RPBE gives H diffusion in bulk fcc Au (remark: the same calculation in r2SCAN missed its lab check) an E(substitutional H) − E(most stable H state there) of 0.02 eV and an interstitial H energy relative to the most stable H site there of 0.00 eV. RPBE predicts that H diffusion along the Σ5(310)[001] STGB in fcc Ir (remark: the same calculation in r2SCAN missed its lab check) has an E(substitutional H) − E(most stable H state there) of 0.97 eV and an interstitial H energy relative to the most stable H site there of 0.00 eV. DFT-PBEsol gives H diffusion along the coincidence interface of W(001) with TiN(001) (periodic interface cell with 8:9 surface cells, 45° between the lattices, TiN strain -0.2% × -0.2%) (remark: the same calculation in r2SCAN missed its lab check; an idealized interface) an E(substitutional H) − E(most stable H state there) of 0.29 eV and an interstitial H energy relative to the most stable H site there of 0.00 eV. DFT-PBEsol predicts that H diffusion along the coincidence interface of Mo(001) with TiN(001) (periodic interface cell with 8:9 surface cells, 45° between the lattices, TiN strain -0.7% × -0.7%) (remark: the same calculation in r2SCAN missed its lab check; an idealized interface) has an E(substitutional H) − E(most stable H state there) of 0.44 eV and an interstitial H energy relative to the most stable H site there of 0.00 eV.